First-principles data

(112̄0) Ag₂Ba₂CS surface (P6̄m2), 8.5 Å thick film | DFT (LDA) (remark: doubtful: it includes the strain energy of another functional's geometry) | surface energy γ 0.77 J/m2
(100) Cu₂Pd₅ surface (C2/m), 16.4 Å thick film | WC (remark: doubtful: it includes the strain energy of another functional's geometry) | surface energy γ 1.83 J/m2
(111) PtAg₃ surface (Pm3̄m), 9.3 Å thick film | DFT-PBEsol | surface energy γ 1.22 J/m2
(110) elemental iron surface (Fm3̄m), 4.8 Å thick film | DFT-PBE (remark: doubtful: it includes the strain energy of another functional's geometry) | surface energy γ 3.14 J/m2; vs measured: Fe (bcc, Im-3m): mean surface energy = 2.1 J/m²
(112̄0) hexagonal cadmium(II) telluride surface, 11.7 Å thick film | DFT-PBE | surface energy γ 0.17 J/m2
Sn2SSe (Pmn21), (100) surface, 8.2 Å film | DFT-PBEsol (remark: doubtful: it includes the strain energy of another functional's geometry) | surface energy γ 0.41 J/m2
MgZn5O6 (P31m), (10-10) surface, 9.9 Å film | rigid-ion Morse (force field) | surface energy γ 1.28 J/m2
Al3P2As (Imm2), (010) surface, 17.8 Å film | PET-OMat-S (machine-learned potential) | surface energy γ 0.89 J/m2
orthorhombic TiNiSi (Pnma), (001) surface, 13.9 Å film | DFT (LDA) (remark: doubtful: it includes the strain energy of another functional's geometry) | surface energy γ 3.14 J/m2
(101̄1) diiron trioxide surface (R3̄c), 5.8 Å thick film | vdW-DF-C09 (remark: doubtful: it includes the strain energy of another functional's geometry) | surface energy γ 2.12 J/m2; vs measured: Fe2O3 (haematite, R-3c): mean surface energy = 1.357 J/m² (surface free energy in vacuo)
monoclinic InGaO3 (C2/m), (100) surface, 12.7 Å film | DFT-r2SCAN | surface energy γ 0.59 J/m2
(001) alpha-moly disilicide surface (I4/mmm), 7.8 Å thick film | vdW-DF-cx (remark: doubtful: it includes the strain energy of another functional's geometry) | surface energy γ 2.70 J/m2
(010) ordered Ge₀.₅Sn₀.₅O₂ surface (Cmmm), 9.8 Å thick film | rigid-ion Morse (force field) | surface energy γ 1.95 J/m2
(112̄0) ordered Mg₀.₅Zn₀.₅O surface (R3m), 9.7 Å thick film | DFT-r2SCAN | surface energy γ 1.35 J/m2
(112̄0) sodium lutetium sulfide surface (R3̄m), 7.7 Å thick film | DFT-PBEsol | surface energy γ 0.88 J/m2
HfZrS4 (I-4m2), (100) surface, 5.1 Å film | SCAN (remark: doubtful: it includes the strain energy of another functional's geometry) | surface energy γ 0.31 J/m2
(112̄0) PbTaSe₂ surface (P6̄m2), 3.5 Å thick film | DFT-PBE | surface energy γ 0.72 J/m2
(100) indium monobismuthide surface (P4/nmm), 12.2 Å thick film | DFT (LDA) | surface energy γ 0.59 J/m2
rammelsbergite (nickel diarsenide) (Pnnm), (010) slab, 14.4 Å thick film | DFT-PBEsol | surface energy γ 1.18 J/m2
Mo2CoS4 (C2/m), (001) surface, 16.1 Å film | DFT-PBE | surface energy γ 1.91 J/m2
(110) VTa₂ surface (I4/mmm), 6.7 Å thick film | DFT-PBE (remark: doubtful: it includes the strain energy of another functional's geometry) | surface energy γ 2.37 J/m2
CoFe (Pm-3m), (110) surface, 11.6 Å film | EAM (force field) | surface energy γ 1.75 J/m2
(110) elemental silicon-II surface, 21.9 Å thick film | WC (remark: doubtful: it includes the strain energy of another functional's geometry) | surface energy γ 1.29 J/m2; vs measured: Si (Fd-3m): surface energy = 1.81 J/m² (single crystal, (110) face, double cantilever beam)
(112̄0) Zn₂BeS₃ surface (P3m1), 3.7 Å thick film | PET-MAD-S 1.6 (machine-learned potential) | surface energy γ 0.41 J/m2